DFT results

Formula & System & Method & Remark & Transition-state energy relative to the adsorbed reactant [eV] & Ea,rev (from separately adsorbed products) [eV] & Change in apparent activation energy relative to the clean surface, both measured from the gas phase [eV] \\
\hline
RuOF* dissociation to RuO* + F* on I/Ru(0001) with 5.9 I atoms/nm² & surface cell area 1.02 nm² & optB88-vdW//rev-vdW-DF2 & the same calculation in rev-vdW-DF2 missed its lab check on clean surfaces' barriers; the barrier may be too low, as DFT didn't follow the whole path & 0.70 & 1.07 & 0.80 \\